Calculations on a neutral Se_{Mo} center (site 3 of 4) in Mo₄Se₅Te₃ (space group #6) (24-atom supercell, elemental reference states) with GAM (remark: doubtful: it includes the strain energy of another functional's geometry) yield an E_f of 3.54 eV. Calculations on a neutral V_{Ag} center in intermetallic YPtAg₂ (space group #139) (36-atom supercell, elemental reference states) with MS1 (remark: doubtful: it includes the strain energy of another functional's geometry) yield an E_f of 0.91 eV. With MACE-MPA-0 (machine-learned potential), we obtain for a neutral v_{Ti} center (site 2 of 4) in Ti₄V₂C₃N₃ (space group #99) (48-atom supercell, elemental reference states) an E_f of 6.62 eV. With PBEsol, we obtain for a neutral v_{Nb} center (site 2 of 2) in TaNb₄VN₆ (tantalum niobium vanadium nitride) (space group #146) (48-atom supercell, elemental reference states) an E_f of 2.47 eV. With mBEEF, we obtain for a neutral Sbᵢ center in Ga₆PSb₅ (space group #25) (24-atom supercell, elemental reference states) (remark: doubtful: it includes the strain energy of another functional's geometry) an E_f of 3.50 eV. With r2SCAN, we obtain for a neutral Li-on-Ta antisite in LiBa4Ta3O12 (space group Im-3m) (40-atom cell, from the pure elements) (remark: doubtful) an E_f of 12.18 eV. Calculations on a neutral V_{Ga} center (9-fold site) in intermetallic Rh₂Ga₅ (space group #2) (in the rhodium-rich limit, using a cell of 28 atoms) with SevenNet-l3i5 (machine-learned potential) yield an E_f of 0.21 eV. Calculations on a neutral V_{Cu} center in intermetallic SrMg₃Cu (space group #11) (60-atom supercell, elemental reference states) with PET-OMat-S (machine-learned potential) yield an E_f of 0.51 eV. With HSE06, we obtain for a neutral V_{Zr} center (site 3 of 3) in Zr₃Ta₃Al₂C₄ (zirconium tantalum aluminum carbide) (space group #156) (36-atom supercell, elemental reference states) (remark: doubtful: it includes the strain energy of another functional's geometry) an E_f of 6.36 eV. Calculations on a neutral V_{Fe} center (site 2 of 2) in intermetallic MgFe₂ (space group #194) (in the magnesium-rich limit, using a cell of 36 atoms) with LDA (remark: doubtful: it includes the strain energy of another functional's geometry) yield an E_f of 2.25 eV. Calculations on a neutral C_{Ge} center (site 3 of 3) in Si₆CGe₅ (space group #1) (36-atom supercell, elemental reference states) with HSE06 (remark: doubtful: it includes the strain energy of another functional's geometry) yield an E_f of 1.31 eV. Calculations on a neutral Ir_{Ni} center in intermetallic RuIr₆Ni (space group #123) (32-atom supercell, elemental reference states) with HSE06 (remark: doubtful: it includes the strain energy of another functional's geometry) yield an E_f of -0.64 eV. With r2SCAN, we obtain for a neutral Ag-on-Zn antisite in LaAg8Zn4 (space group C2/m) (26-atom cell, from the pure elements) an E_f of 0.27 eV. Calculations on a neutral Brᵢ center in RbVOBr₄ (space group #5) (28-atom supercell, elemental reference states) with HSE06+D3(BJ) (remark: doubtful: it includes the strain energy of another functional's geometry) yield an E_f of 0.10 eV. Calculations on a neutral Ba vacancy in BaPdP (space group P-6m2) (24-atom cell, from the pure elements) with r2SCAN yield an E_f of 4.43 eV. Calculations on a neutral V vacancy (next to 5 Ru and 9 V) in V2Ru (space group P-3m1) (36-atom cell, V-rich) with HSE06 (remark: doubtful: it includes the strain energy of another functional's geometry) yield an E_f of 3.59 eV. Calculations on a neutral Te_{S} center (site 3 of 3) in Mo₂V₂S₃Te₅ (space group #156) (36-atom supercell, elemental reference states) with r²SCAN+rVV10 (remark: doubtful: it includes the strain energy of another functional's geometry) yield an E_f of 0.73 eV. With LDA, we obtain for a neutral O interstitial in CdZn3S3Se (space group Cm) (32-atom cell, from the pure elements) (remark: doubtful: it includes the strain energy of another functional's geometry) an E_f of -0.45 eV. With HSE06, we obtain for a neutral Sn_{Sb} center (site 2 of 3) in Ba₂Sn₂Sb₃ (barium tin antimonide) (space group #2) (28-atom supercell, elemental reference states) (remark: doubtful: it includes the strain energy of another functional's geometry) an E_f of 0.26 eV. Calculations on a neutral Hᵢ center in Y₂Rh₅P₂ (yttrium rhodium phosphide) (space group #123) (36-atom supercell, elemental reference states) with HSE06 (remark: doubtful: it includes the strain energy of another functional's geometry) yield an E_f of -0.10 eV. With LDA, we obtain for a neutral v_{Sn} center in V₆SnGe (vanadium tin germanide) (space group #200) (32-atom supercell, elemental reference states) (remark: doubtful: it includes the strain energy of another functional's geometry) an E_f of 4.51 eV. Calculations on a neutral V_{Pb} center in Cs₂PbCl₂At₂ (space group #139) (35-atom supercell, elemental reference states) with r²SCAN+rVV10 (remark: doubtful: it includes the strain energy of another functional's geometry) yield an E_f of 3.73 eV. With r2SCAN, we obtain for a neutral Pd_{Hf} center in intermetallic HfFePd₆ (space group #123) (32-atom supercell, elemental reference states) an E_f of 3.55 eV. Calculations on a neutral Bi_{Ac} center in Na₂AcBiSe₄ (sodium actinium bismuth selenide) (space group #10) (32-atom supercell, elemental reference states) with r²SCAN+SOC (remark: doubtful: it includes the strain energy of another functional's geometry) yield an E_f of 4.88 eV. With PBEsol, we obtain for a neutral V_{La} center (site 1 of 2) in La₈Ge₅As (space group #82) (28-atom supercell, elemental reference states) an E_f of 2.81 eV. With r²SCAN+D3(BJ), we obtain for a neutral V_{In} center (site 5 of 6) in In₂PSb (space group #156) (36-atom supercell, elemental reference states) (remark: doubtful: it includes the strain energy of another functional's geometry) an E_f of 2.00 eV. With r2SCAN, we obtain for a neutral Zr_{Ti} center in ZrTi₂O₆ (zirconium titanium oxide) (space group #5) (36-atom supercell, elemental reference states) (remark: doubtful: it includes the strain energy of another functional's geometry) an E_f of -0.52 eV. Calculations on a neutral V_{N} center (site 2 of 2) in TaWN (tantalum tungsten nitride) (space group #157) (27-atom supercell, elemental reference states) with PET-OMAD-S (machine-learned potential) yield an E_f of 2.35 eV. With r2SCAN, we obtain for a neutral Zn_{Mg} center in intermetallic Ca₂Mg₃Zn (space group #166) (24-atom supercell, elemental reference states) an E_f of -0.14 eV. With PBEsol, we obtain for a neutral Y_{Fe} center in Y₃Fe₄Si₄ (yttrium iron silicide) (space group #217) (33-atom supercell, elemental reference states) an E_f of 3.39 eV. With r2SCAN, we obtain for a neutral V_{Nb} center in intermetallic Ti₃Nb₂ (space group #139) (in the niobium-rich limit, using a cell of 25 atoms) an E_f of 1.21 eV. With LDA, we obtain for a neutral As-on-In antisite (site 2 of 3) in In6N5As (space group P31m) (36-atom cell, from the pure elements) (remark: doubtful: it includes the strain energy of another functional's geometry) an E_f of 1.93 eV.